Simulation summary

| Formula | Symmetry | Method | Remark | Formation enthalpy [eV/atom] |
|---|---|---|---|---|
| BaCaCo2O8 | C2 | SOGGA | doubtful: it includes the strain energy of another functional's geometry | -1.48 |
| AlNiCl<sub>6</sub> | C2/m | r2SCAN+rVV10 | - | -1.32 |
| C<sub>10</sub>H<sub>6</sub>Br<sub>2</sub>AuI<sub>4</sub>N<sub>2</sub> | P-1 | HSE06+D3(BJ) | - | 0.03 |
| ZrAgGe | I4/mmm | r²SCAN | - | -0.53 |
| Rb3TaS4 | I-43m | HSE | - | -1.33 |
| Pd<sub>6</sub>RhMn | P4/mmm | SevenNet-l3i5 (machine-learned potential) | - | -0.07 |
| HgAgCuSiSe<sub>2</sub>Te<sub>2</sub> | C2 | HSE | - | -0.29 |
| VTa<sub>2</sub>HfC<sub>3</sub> | R3m | r²SCAN | - | -0.65 |
| V<sub>2</sub>Nb<sub>2</sub>Si<sub>4</sub>As<sub>3</sub>P | I4mm | PET-OMat-S (machine-learned potential) | - | -0.51 |
| RhNb<sub>2</sub>Ta<sub>3</sub> | P4/mmm | r²SCAN | - | -0.20 |
| Hf3Si5Ge | C2 | r²SCAN | - | -0.45 |
| Co<sub>7</sub>Ni<sub>3</sub> | C2/m | r²SCAN | - | -0.02 |